DFT results

polar o-ZrO2 co-doped with cation-site La (3.12%) and anion-site F (1.56%), no applied stress, Zr31LaO63F quasirandom supercell (one configuration), homogeneous reversal via polar-spacer layer interchange by r2SCAN+rVV10 (remark: not checked against measurements) → switching barrier 46.0 meV per formula unit, energy of the reversed state relative to the start, with the dopants left in place 14.7 meV per formula unit, spontaneous polarization (half the charge switched along c) 51.5 μC/cm²
polar orthorhombic Hf0.5Zr0.5O2 with Ti substituting for 6.25% of the cations, Hf15Zr15Ti2O64 SQS (one configuration), (111) film strained biaxially by +2%, collective polarization reversal, o-t-o path by r2SCAN (remark: not checked against measurements) → switching barrier 41.4 meV per formula unit, energy of the reversed state relative to the start, with the dopants left in place 6.6 meV per formula unit, spontaneous polarization (half the charge switched along c) 42.5 μC/cm²
wurtzite AlN with Sc on 16.7% of the cation sites, with the dopants filling whole columns along c, stress-free, Al40Sc8N48 cell, lowest unconstrained path found for polarization reversal in 48 formula units by r2SCAN+rVV10 (remark: not checked against measurements) → switching barrier 81.7 meV per formula unit
w-Al0.67Sc0.33N:Ga with Ga at 8.33% of cation sites, no applied stress, one quasirandom Al28Sc16Ga4N48 supercell, lowest-energy route found for polarity inversion of 48 f.u., path unconstrained by LDA (remark: not checked against measurements) → switching barrier 62.5 meV per formula unit